| compound | space group | functional | remark | result |
|---|---|---|---|---|
| CdHg2S2Se | Cmc2_1 | PET-OMAD-S (machine-learned potential) | without LO-TO splitting | highest zone-center phonon 281 cm-1 |
| TaIrCu4 | F-43m | HSE06 | - | density of states within about 0.2 eV of the Fermi level 0.076 states/eV per atom |